Calculated properties

NaCaTa2N4 (R-3m), (01-15) surface | PBEsol | vacuum work function 1.9 eV